Simulation summary

formula, space group, theory, theoretical VBM–CBM gap [eV]
Sn3Ge4C, P3m1, PBEsol+D3(BJ), 0.00